Computed values

compound, space group, case, theory, remark, surface energy per unit area [J m-2]
EuPtGe(001) surface, P213, 12.9 Å film, HISS, doubtful: it includes the strain energy of another functional's geometry, 1.22
RbHgBiBr6, P312, "(11-20) surface, 14.6 Å film", mBEEF, doubtful: it includes the strain energy of another functional's geometry, 0.03
Pt5Ag4(110) surface, I4/mmm, 12.0 Å film, SG4, doubtful: it includes the strain energy of another functional's geometry, 1.60
Ti4IrRh(101) surface, P4/mmm, 5.8 Å film, SG4, doubtful: it includes the strain energy of another functional's geometry, 2.64
ScCr2Ga4, I4/mmm, "(101) surface, 3.9 Å film", PBEsol+SOC, doubtful: it includes the strain energy of another functional's geometry, 1.44
Nb3Pd2(101) surface, I4/mmm, 8.3 Å film, GGA-PBEsol, -, 2.54
KLiZnO2(100) surface, C2/m, 9.3 Å film, GGA-PBEsol, -, 0.61
Mn2IrAl(110) surface, F-43m, 4.1 Å film, MACE-MPA-0 (machine-learned potential), -, 1.75
ordered Hf0.75Ti0.25P(11-20) surface, P3m1, 5.4 Å film, SevenNet-0 (machine-learned potential), -, 1.51
Ru2NiCu(110) surface, P4/mmm, 3.6 Å film, HSE, doubtful: it includes the strain energy of another functional's geometry, 2.38
Ba2Au5Ga(100) surface, I4mm, 9.8 Å film, r²SCAN, -, 0.70
Na2TiNi2S4(010) surface, C2/m, 7.0 Å film, optB88-vdW, doubtful: it includes the strain energy of another functional's geometry, 0.96
NbIrIn, P-62m, "(10-10) surface, 6.7 Å film", LDA, doubtful: it includes the strain energy of another functional's geometry, 2.55
Ti3VCo4(110) surface, P4/mmm, 10.4 Å film, GGA-PBEsol, -, 2.08
Ti4RuAg(110) surface, P4/mmm, 4.2 Å film, mBEEF, doubtful: it includes the strain energy of another functional's geometry, 1.98
V2Ru(0001) surface, P-3m1, 13.3 Å film, PET-OMat-S (machine-learned potential), -, 2.75
Ru4Rh5(110) surface, I4/mmm, 11.3 Å film, PET-OMAD-S (machine-learned potential), -, 3.27
SrRh2SiGe(110) surface, P4/nmm, 4.2 Å film, optB86b-vdW, doubtful: it includes the strain energy of another functional's geometry, 1.30
AgSbS2 (silver antimony sulfide), P4mm, "(100) surface plane, 5.5 Å film", r²SCAN, -, 0.14
Co2P2O7 (cobalt pyrophosphate), C2/m, "(110) surface plane, 5.0 Å film", LDA+U, doubtful: it includes the strain energy of another functional's geometry, 1.01
In3GaAs2Sb2(100) surface, C2/m, 20.1 Å film, r²SCAN, doubtful: it includes the strain energy of another functional's geometry, 0.62
Ir3Pt, R-3m, "(11-20) surface, 4.1 Å film", r²SCAN+rVV10, doubtful: it includes the strain energy of another functional's geometry, 3.26
YbCuAs2(100) surface, P4/nmm, 7.8 Å film, r²SCAN, doubtful, 0.95
PbSnS2(010) surface, Pmmn, 8.8 Å film, GGA-PBEsol, -, 0.28
α-TiPd(100) surface, -, 9.1 Å film, EAM (force field), -, 1.39
Ca6PdBi2(10-10) surface, P-62m, 7.2 Å film, GGA-PBEsol, -, 0.61
Sr2MnO3Cl, P4/nmm, "(100) surface, 9.6 Å film", LDA, doubtful: it includes the strain energy of another functional's geometry, 1.12
MgPbSnSe3(11-20) surface, P3m1, 10.3 Å film, HSE, -, 0.34
perovskite InCrO3(001) surface, -, 10.3 Å film, r²SCAN+rVV10, not the ground state, 1.96
TiPd3Zn2(101) surface, P4/mmm, 11.0 Å film, BEEF-vdW, doubtful: it includes the strain energy of another functional's geometry, 1.54
Fe2Pd8Sb(001) surface, C2/m, 11.8 Å film, PET-OMat-S (machine-learned potential), -, 1.64
WPd8, I4/mmm, "(110) surface, 5.8 Å film", SevenNet-0 (machine-learned potential), -, 1.42